[SevenNet-0 (machine-learned potential)] MgIn3 (Cmmm) (remark: doubtful: it relaxed to a cell whose proportions differ from the given one's by over 8%): arithmetic mean of the Voigt and Reuss shear moduli = 2.56 GPa, isotropic Young's modulus in the Voigt–Reuss–Hill (VRH) scheme = 7.50 GPa, Hill-averaged Poisson ratio = 0.467, aggregate compressional wave velocity VP = 2.645 km s⁻¹, polycrystalline shear wave velocity = 0.655 km s⁻¹, Debye characteristic temperature from elastic data = 75.49 K
[PBEsol] InB2N2P (P3m1) (remark: without LO-TO splitting): highest Γ-point phonon frequency = 961 cm^-1
[revPBE] Pb2BiNbO6 (P4/mmm), in the Ba2BiNbO6 lattice: DOS near EF (about ±0.2 eV) = 0.119 states/eV per atom
[LDA] Na2O (Pnma), under uniaxial strain of +1% in the [100] direction (remark: doubtful): mh* (harmonic average over directions) = 0.974 m0
[PBEsol] Li2La2Ti3O10 (I4/mmm), under an applied pressure of 16 GPa: atomic volume = 10.0 Å3/atom
[PBE] HfN (P63/mmc), under uniaxial strain of -1.6% in the [0001] direction: DOS near EF (about ±0.2 eV) = 0.245 states/eV per atom, strain energy Es = 4.984 meV atom⁻¹, uniaxial tensile stress (negative in compression) = -8.420 GPa
[mBJ] thiospinel ZnCo2S4: calculated lowest direct band-gap energy E_dir = 2.091 eV
[PET-OMAD-S (machine-learned potential)] ReSeTe, sheet: lowest zone-center optical phonon frequency (negative if imaginary) = 115.0 cm^-1
[r2SCAN] NaRb3H4 (Fmm2) (remark: doubtful): mh* (harmonic average over directions) = 1.903 m0
[r2SCAN] WZrN2 (Pmma): atomic volume = 11.1 Å3/atom
[r2SCAN] Sc3Al2N5 (C2/m), biaxially strained by +1.5% in the (100) plane: mh* (harmonic average over directions) = 0.434 m0, strain energy Es = 6.615 meV atom⁻¹, avg. in-plane stress (+ = tension) = 7.019 GPa
[r2SCAN] trigonal Se (P3121): mh* (harmonic average over directions) = 0.487 m0; vs measured: hole mass = 1.4 m_e (trigonal, density-of-states)
[r2SCAN+D3(BJ)] Al5PAs4 (R3m): mh* (harmonic average over directions) = 0.307 m0
[PET-OMat-S (machine-learned potential)] BaNi2As2 (C2/m), biaxially strained by -1.6% in the (001) plane: atomic volume = 20.0 Å3/atom
[LDA] TiWN2 (P3m1): DOS near EF (about ±0.4 eV) = 0.372 states/eV per atom
[PBEsol] Ta4C3 (R3m): atomic volume = 12.1 Å3/atom